Calculated properties

crystal; system; functional; remark; result
low-cristobalite SiO₂(101) (single-silanol coverage: 4.9 nm⁻²); band of the bend of OH bonded to Hf and Si (one mode per cell) at the reacting site before the step O-HfCl3* + HCOOH → O-HfCl2(O2CH)* + HCl (earlier: HfCl4 binds at O-H and loses Cl as HCl), cell area 1.6 nm²; rev-vdW-DF2; such values missed their lab check in r2SCAN+rVV10; harmonic wavenumber 1124 cm⁻¹
the reaction CO* → C* + O* on Mo(110) precovered with 6.2 Br per nm²; 1.12 nm² cell; r²SCAN+rVV10//rev-vdW-DF2; "the same calculation in rev-vdW-DF2 missed its lab check on clean surfaces' barriers; the barrier may be too high, as the path starts above the reactants' lowest state"; "Ea from the adsorbed reactant 1.04 eV; reverse reaction barrier with respect to separately adsorbed products 2.73 eV; TS energy shift, covered minus clean surface, gas-referenced 0.30 eV"
clean Ti(0001) surface; "C atom (in C5HF4O2; bonded to 2 F and C; one of 2 alike) of reacted hexafluoroacetylacetone (enol) (split into C5HF4O2 (on Ti), 2 × F (on Ti) and H (on Ti)), at a coverage of 0.84/nm²"; PBEsol ΔSCF on r²SCAN+rVV10 geometries; "not checked against measurements; other products may be lower"; core-level C 1s binding-energy shift (relative to C bonded to 3 F and C in gaseous Hhfac, a mean over 2 such atoms, after adding the adsorbate-free surface's work function) -5.91 eV
wurtzite GaN; nearest-neighbor Fe(Ga)–F(N) pair, charge +1, spin 2, about Cs symmetry, nucleus: Ga with 4 N at 1.94 to 1.96 Å, 2.88 Å from the atom with the most spin, mean of 2 alike; r²SCAN on HSE06 geometries; -; "⁶⁹Ga quadrupole coupling constant 3.19 MHz; N↑ − N↓ in the atom's Voronoi cell 0.001 electrons"